Calculations on CaMg3Ir intermetallic (space group P21/m) with DFT-r2SCAN yield a mean atoms-in-molecules (AIM) basin volume for Ca of 14.9 Å^3, a mean atoms-in-molecules (AIM) basin volume for Mg of 16.5 Å^3 and a mean atoms-in-molecules (AIM) basin volume for Ir of 49.0 Å^3. Calculations on C12H8FeN4S2 (space group C2/c) with r2SCAN+rVV10 yield a mean atoms-in-molecules (AIM) basin volume for Fe of 8.5 Å^3, a mean atoms-in-molecules (AIM) basin volume for C of 10.7 Å^3, a mean atoms-in-molecules (AIM) basin volume for N of 13.3 Å^3, a mean atoms-in-molecules (AIM) basin volume for H of 5.9 Å^3 and a mean atoms-in-molecules (AIM) basin volume for S of 27.4 Å^3.